First-principles data

[transition-state theory on HSE06//r2SCAN+rVV10] single Y adatom on diamond(111):H with every top C atom bearing one H (remark: the same calculation in r2SCAN+rVV10 missed its lab check on barriers; the prefactor is assumed, and may be tenfold off; only a scale, as the barrier is under 3 kT): rate per path of hopping in the easiest direction (25 °C) = 3.9e+12 s⁻¹, rate per path of hopping in the easiest direction (100 °C) = 5.4e+12 s⁻¹, rate per path of hopping in the easiest direction (250 °C) = 8.4e+12 s⁻¹, rate per path of hopping in the easiest direction (400 °C) = 1.1e+13 s⁻¹
[DFT-PBEsol] uncovered (110) face of molybdenum, band of the antisymmetric stretch of H bonded to Mo and Si (mixed with the symmetric stretch of H bonded to Mo and Si; the lower in wavenumber of 2 such; one mode per cell) at the reacting site before the step SiH2Cl* → SiH2* + Cl* (earlier: SiH2Cl2 dissociates at its bond to Cl), cell covering 1.1 square nanometres (remark: not checked against measurements): infrared intensity (per cell, field normal to the surface) = 0.8 km/mol
[LC-ωPBE-D3(BJ)/SMD//B3LYP-D4] aqueous-phase scission of the silicon–germanium bond in SiH2(OH)-GeH3 (a molecular model for SiGe) by the NH2O⁻ ion, associative attack at 1 molar etchant, with 3 more water molecules included explicitly (remark: this method missed its lab check): Gibbs energy of the product complex relative to the separated reactants (25 °C) = -89.8 kJ/mol
[LAK on r2SCAN geometries] amorphous Ga2O3, Ga atom (bonded to 4 O; 3.21 Å from the defect) at an O vacancy with one H 2.1 Å away (charge -1; as H on metal; the missing O was bonded to 3 Ga; the metals nearest to the vacant site are Ga at 1.4 Å, Ga at 1.6 Å, Ga at 2.2 Å, Ga at 3.2 Å and Ga at 3.6 Å) (remark: such values missed their lab check; a learned potential made the glass; metals trap two of the electrons): quadrupole coupling C_Q of ⁷¹Ga = 11.4 MHz